DFT results

Calculations on the reaction Ru(dmbd)(CO)3 → Ru(dmbd)(CO)2* + CO* (Ru(dmbd)(CO)3 = tricarbonyl(2,3-dimethylbutadiene)ruthenium) at a full inhibitor layer of 3-hexyne (bound by hexyne → C6H9* + ½ H2; 3.2 per nm²) on bare (0001) face of ruthenium (A = 1.57 nm², P = 10 Pa) with transition-state theory on r2SCAN+rVV10 (remark: not checked against measurements; with estimated vibrations) yield a log10 of the net rate per site in s⁻¹, ignoring competing reactions (150 °C) of -20.1, a log10 of the net rate per site in s⁻¹, ignoring competing reactions (250 °C) of -16.8 and a log10 of the net rate per site in s⁻¹, ignoring competing reactions (350 °C) of -14.6. With r2SCAN, we obtain for a Li dopant on an Al site in corundum (aluminum oxide) (lowest-energy configuration for each charge state) (remark: not checked against measurements) a lowest principal value of the elastic dipole (positive if it expands the crystal) (charge -2, Fermi level at the valence band top) of -3.9 eV, a middle principal value of the elastic dipole (positive if it expands the crystal) (charge -2, Fermi level at the valence band top) of 12.5 eV and a highest principal value of the elastic dipole (positive if it expands the crystal) (charge -2, Fermi level at the valence band top) of 12.5 eV. Calculations on the second intermediate in the aqueous cleavage of the Si-N bond of Si(NHSiH3)2F-NHSiH3 (a cluster model of silicon nitride) by HO2⁻ (keeping its O-O bond) (3 further explicit waters, etchant at 1 mol/L, associative path; at this point: adduct) with B3LYP-D4/C-PCM yield a Si-N distance (bond to the leaving group) of 1.885 Å, a Si-O distance (new bond) of 1.768 Å and an angle between the new bond and the bond to the leaving group of 87 degrees. Calculations on La-doped wurtzite Al0.67Sc0.33N with La on 12.5% of cation sites (stress-free, Al26Sc16La6N48 SQS supercell, one configuration, monodomain) with PBEsol (remark: not checked against measurements) yield a piezoelectric constant e33 of 2.35 C/m², a piezoelectric constant e31 of -0.74 C/m², a piezoelectric constant e15 of -0.41 C/m² and a piezoelectric constant e31,f of a clamped film of -2.19 C/m². Calculations on an O atom (of a hydroxyl; neighbours Zn at 2.00 Å (which has 4 O), Ga at 2.17 Å (5 O), In at 2.17 Å (5 O); H at 0.977 Å; 0.98 Å from the defect) at interstitial H (charge -1; as a hydroxyl; nearest metals Zn at 2.3 Å, In at 2.6 Å, In at 2.7 Å, In at 2.8 Å and Ga at 2.9 Å) in low-density a-InGaZnO4 model with ρ = 4.75 g·cm⁻³ with r2SCAN (remark: not checked against measurements; a learned potential made the glass; metals trap two of the electrons, and in HSE06 such forms are almost never as stable as charge +1; includes a lasting rearrangement of the glass; without the cell's charged background, about 0.2 eV higher per unit of positive charge; with the core hole its sign may differ) yield an initial-state O 1s binding-energy shift (relative to its element's mean in the defect-free film) of 0.64 eV and an initial-state O 1s binding-energy shift (relative to the same atom without the defect) of 0.22 eV. Calculations on a F–H defect pair (F_S–H_i) in 2H-molybdenum disulphide in P6_3/mmc (2H polytype, at the measured lattice, charge 0, Cs symmetry, local vibrational mode: the highest of 3, mainly a stretch of Mo-H) with r2SCAN yield an isotope shift of the harmonic wavenumber (D in place of the defect's H) of -607.6 cm-1 and a harmonic H/D wavenumber ratio (D in place of the defect's H) of 1.407. Calculations on scandium-doped AlN, rocksalt phase, doping level 8.33% of cation sites (σ = 0, single SQS configuration, Al44Sc4N48) with r2SCAN+rVV10 yield an effective coordination number of Al of 6.0, a mean bond length of Al of 2.030 Å, an effective coordination number of Sc of 6.0, a mean bond length of Sc of 2.130 Å, an effective coordination number of N of 5.9 and a mean bond length of N of 2.037 Å. Calculations on scandium monogermanide in Cmcm (r2SCAN-relaxed structure, c < a < b) with LAK yield a mean Fermi velocity of 5.42 ×10⁵ m/s. With r2SCAN, we obtain for a Zn atom (bonded to 4 O; 3.64 Å from the defect) at an O vacancy holding one H (charge -1; as H on metal; the missing O was bonded to 1 Ga and 3 Zn; nearest metals Ga at 1.7 Å, Zn at 2.0 Å, Zn at 2.5 Å, Zn at 2.6 Å and Zn at 3.3 Å) in amorphous indium gallium zinc oxide with an atomic ratio of In:Ga:Zn = 1:1:4 (remark: not checked against measurements; a learned potential made the glass; it may ionize in a larger cell; metals trap two of the electrons, and in HSE06 such forms are almost never as stable as charge +1; includes a lasting rearrangement of the glass; without the cell's charged background, about 0.2 eV higher per unit of positive charge; with the core hole its sign may differ) an initial-state Zn 1s binding-energy shift (relative to its element's mean in the defect-free film) of 0.28 eV and an initial-state Zn 1s binding-energy shift (relative to the same atom without the defect) of 0.13 eV. Calculations on the reaction AsH3(g) → AsH2* + H* (dissociative adsorption) at the two atoms of one dimer (bare Si and bare Si) on clean Si(001)-(2×1) with a subsurface P atom under the reaction site (lateral cell area of 2.36 nm²) with r2SCAN+rVV10 (remark: not checked against measurements; the adsorbed state is at another site) yield an adsorption energy before reaction (negative if bound) of -1.01 eV. With optB88-vdW//r2SCAN+rVV10, we obtain for the reaction [C5HF6O2]* + Hf(NMe2)4 → NMe2* + [C5HF6O2]Hf(NMe2)3* (Hf(NMe2)4 = tetrakis(dimethylamido)hafnium) at a full inhibitor layer of hexafluoroacetylacetone (enol) (bound by Hhfac → C5HO2F6* + ½ H2; 2.7 per nm²) on bare (111) face of copper (slab cell with a surface area of 1.48 nm²) (remark: not checked against measurements; from a constrained structure, not a true saddle) a transition-state energy (relative to the separated reactants) of 0.61 eV and an activation barrier (from the adsorbed state) of 1.44 eV. With optB88-vdW//rev-vdW-DF2, we obtain for N2H4/Rh(111) (remark: the same calculation in rev-vdW-DF2 missed its lab check) an adsorption energy (negative if bound) of -1.52 eV and a formation energy (against NH3(g) and H2(g)) of 0.36 eV. With HSE06, we obtain for V_O near the a-HfO2/a-InGaZn4O7 interface (z = 2.9 Å into a-InGaZn4O7 (z = 0 at interface 2), bonding neighbors: 1 Ga, 3 Zn) (remark: one site in one model; one charge is only metastable; the glass itself may hold the carrier; a lower structure may be missing; this method missed its lab check; includes rebonding) a vertical level above valence band of amorphous InGaZn4O7 (charge +1 to +2) of 1.78 eV, a relaxation energy after the vertical transition (charge +1 to +2) of 1.45 eV and a mass-weighted displacement ΔQ between the charge states (+2/+1) of 10.0 amu^½ Å. Calculations on K interstitial in hydrogenated amorphous silicon carbonitride (a-SiCN:H, 39 at.% H) (Fermi level at the middle of the band gap) with HSE06 on r2SCAN geometries (remark: not checked against measurements; the glass is a bond-switching model) yield a most stable charge state of 1 e. Calculations on the gas-phase dissociative ionization e⁻ + Rh(acac)2 → Rh(acac)⁺ + acac + 2 e⁻ (acac: acetylacetonato) with r2SCAN-D4//ωB97X-D3(BJ) (remark: not checked against measurements) yield a thermochemical threshold energy at 0 K of 10.96 eV. With LDA, we obtain for Pca2₁ ZrO2 with 3.12% Mg on cation sites, compensated by vacancies on 1.56% of O sites (uniform cation-plane-crossing switching path through Pbcm (oxygen crosses), (001) film, ε_biax = +1%, one quasirandom Zr31MgO63 cell) (remark: the same calculation in r2SCAN+rVV10 missed its lab check; real films switch at far lower fields) an intrinsic coercive field from the path's steepest slope (forward) of 14.1 MV/cm and an intrinsic coercive field from the path's steepest slope (backward) of 14.1 MV/cm. With TASK, we obtain for interstitial H near the interface of HfO2/SiO2 on Si0.75Ge0.25(001) strained to Si (1.0 Å into the Si0.75Ge0.25 from interface 1, the upper (001) face of Si0.75Ge0.25 against SiO2, bonded to 2 Si at charge +1, bonded to 1 Si at charge -1) (remark: one site in one model; shallow levels aren't counted; probably a metastable form; its depth differs with its charge) a stable charge with the Fermi level at the VBM of Si0.75Ge0.25 of 1 e and a stable charge with the Fermi level at the CBM of Si0.75Ge0.25 of -1 e. With PBE0-D3(BJ)/SMD//B3LYP-D4, we obtain for the aqueous cleavage of the Si-C bond of Si(OH)3-C(SiH3)3 (a cluster model of SiC or SiCO) by acid hydrolysis with H3O⁺ (3 further explicit waters, etchant at 1 mol/L, an alternative to the lowest path found, direct path with no adduct) (remark: this method missed its lab check; probably too high, as the hydronium must stay beside the bond) a Gibbs energy barrier at 25 °C (largest rise from the reactants or any minimum reached first) of 172.9 kJ/mol. With r2SCAN, we obtain for an ordered alloy with Ge on 1 of 2 Si sites in Si in Fd-3m (neutral SiGe cell of symmetry F-43m, in tension along [111], other stresses relaxed) a strain energy (at 15% tensile strain) of 207.7 meV/atom, a strain energy (at 17.5% tensile strain) of 265.3 meV/atom, a strain energy (at 20% tensile strain) of 323.4 meV/atom and a strain energy (at 22.5% tensile strain) of 379.3 meV/atom. With r2SCAN+rVV10, we obtain for AlMe2Cl adsorbed on Ge(100)-(2×1), with one SH and one H on each dimer, and every SH on the same side of the row (coverage 0.78 × 10¹⁴ cm⁻², molecular state) a net Bader charge on the adsorbate of 0.00 e and a vacuum level shift on adsorption of 0.30 eV. With ωB97M-V//ωB97X-D3(BJ), we obtain for gaseous In(SH)2 (name: bis(sulfanyl)indium) a S 3p share of the orbital emptied by vertical ionization of 37 %, a In 5s share of the orbital emptied by vertical ionization of 34 %, a In 5p share of the orbital emptied by vertical ionization of 23 %, a share of the orbital emptied by vertical ionization that lies outside the free atoms' occupied shells of 6 % and a root-mean-square radius of the orbital emptied by vertical ionization of 2.2 Å. With rev-vdW-DF2, we obtain for Ru in place of one Si atom in the top plane of the Si-terminated Mo3Si(110) surface (remark: this method missed its lab check on pure metals) a substitution energy (Ru taken from solid Ru, Si returned to solid Si) of 2.34 eV and a segregation energy (from the like site 3.2 Å deep, negative if this site is favored) of 0.65 eV. Calculations on the gas-phase dissociative electron attachment e⁻ + SiFI3 → SiI3 + F⁻ with B2GP-PLYP-D3(BJ)//ωB97X-D3(BJ) (remark: not checked against measurements) yield a thermochemical threshold energy at 0 K of 2.69 eV. With scalar-relativistic LDA, we obtain for a pair of neutral Ne and Lu atoms in vacuum (pair energy minus the sum of the isolated-atom energies, lowest state found) (remark: not checked against measurements) an interaction energy (3.25 Å apart) of -0.033 eV. With HSE06 on r2SCAN+rVV10 geometries, we obtain for antipolar orthorhombic (Pbca) HfO2 with Y on 18.8% of the cation sites and compensating vacancies on 4.69% of the O sites (stress-free, one quasi-random Hf26Y6O61 cell) (remark: not checked against measurements; the polar phase is strongly distorted; a more distorted form of the stress-free antipolar phase is lower) an energy relative to the polar Pca21 phase of 4.7 meV per formula unit. Calculations on tetragonal (P42/nmc) Hf0.5Zr0.5O2 with S on 6.25% of the anion sites (stress-free, one quasi-random Hf16Zr16O60S4 cell) with LDA (remark: not checked against measurements; the tetragonal cell is distorted, and is tetragonal only on average) yield a shortest edge of the pseudocubic cell of 5.100 Å, a middle edge of the pseudocubic cell of 5.117 Å and a longest edge of the pseudocubic cell of 5.197 Å. With LAK on r2SCAN geometries, we obtain for InAs:C (F-43m, N_C = 6.6×10²⁰ cm⁻³, 3.7% of As sites) (ordered neutral dopants, r2SCAN+rVV10 lattice parameters of the pristine host, spin-orbit coupling neglected) (remark: not checked against measurements) a dopant scattering potential for holes (rms matrix element times cell volume, between states 0.60 Å⁻¹ apart and 0.28 eV from the band edge) of 4 eV Å³. With rev-vdW-DF2, we obtain for Se-substitutional N in freestanding ML 1T-PtSe2 a most stable charge with Fermi level in mid gap of 0.00 e. With rev-vdW-DF2, we obtain for the reaction IrCl(CO)2* → Ir(CO)2* + Cl* on Ir(111) a Ir-Cl distance in the transition state (breaking bond) of 3.04 Å, a magnitude of the transition state's imaginary frequency (rigid slab) of 90 cm-1, a net Bader charge on the adsorbate in the transition state of -0.19 e and a zero-point correction to the forward barrier of -0.01 eV. Calculations on Ti(CH3CH(CH2)CH3)(CH3)Cl2 adsorbed on Al-terminated γ-TiAl(110) with r2SCAN+rVV10//rev-vdW-DF2 (remark: the same calculation in rev-vdW-DF2 missed its lab check; the slab's lower magnetic state isn't used) yield a formation energy (against Ti(s), CH4(g), HCl(g) and H2(g)) of -1.44 eV. With LAK on r2SCAN geometries, we obtain for an O atom (bonded to 3 In at 2.07 to 2.14 Å) in amorphous In-Ga-Zn oxide (In:Ga:Zn = 4:1:1) (defect-free, quenched sample 3) (remark: such values missed their lab check; a learned potential made the glass) a quadrupole coupling C_Q of ¹⁷O of 2.54 MHz. Calculations on the gas-phase reaction RhCp(CO)(NMe3) → RhCp(NMe3) + CO with a collision-limit estimate on PBE0-D3(BJ) (remark: not checked against measurements) yield a log10 of an upper bound on the high-pressure rate constant in s⁻¹ (200 °C) of -5.5, a log10 of an upper bound on the high-pressure rate constant in s⁻¹ (300 °C) of -1.2 and a log10 of an upper bound on the high-pressure rate constant in s⁻¹ (400 °C) of 1.9.